Computed values

According to PBE0-D3(BJ)/SMD//B3LYP-D4, the aqueous cleavage of the Si-N bond of the silicon oxynitride cluster model Si(OSiH3)2(NH2)-NHSiH3 by two HF (3 further explicit waters, etchant at 1 mol/L, its parts already together, associative path) (remark: this method missed its lab check; in ωB97M-V/SMD it lies below a neighboring minimum, so is no barrier from that side) has a free energy of the Si–F bond-forming transition state TS3 relative to the isolated reactants at 25 °C of -7.4 kJ/mol and a ΔG(TS4) vs. separated reactants (Si–N cleavage, 25 °C) of -40.9 kJ/mol.